First-principles data

With DFT (r2SCAN), we obtain for an O atom (bonded to 2 In and 2 Zn; 2.86 Å from the defect) at an O vacancy holding one H (charge +1; as H on metal; the missing O was bonded to 3 In and 1 Ga; nearest metals Ga at 1.9 Å, In at 2.2 Å, In at 2.4 Å, In at 2.5 Å and Ga at 3.4 Å) in amorphous In-Ga-Zn-O (In:Ga:Zn = 2:1:2) (remark: such values missed their lab check; a learned potential made the glass) a ¹⁷O QCC (C_Q) of 2.66 MHz and an EFG tensor asymmetry of 0.63.
Calculations on the reaction W((CH3)3CN)2(N(CH3)2)2* → W((CH3)3CN)(N(CH3)2)2* + (CH3)3CN* on Si-terminated tetragonal WSi2(112) with harmonic transition-state theory on RPBE//rev-vdW-DF2 yield a log10 of the forward rate coefficient in s⁻¹ at 200 °C of -11.4, a log10 of the forward rate coefficient in s⁻¹ at 300 °C of -7.4, a log10 of the forward rate coefficient in s⁻¹ at 400 °C of -4.5, a log10 of the site-normalized backward rate constant in s⁻¹ at unit coverages, 300 °C of -17.1 and a log10 of the probability of reaction per surface impingement from the gas at 300 °C of -31.1.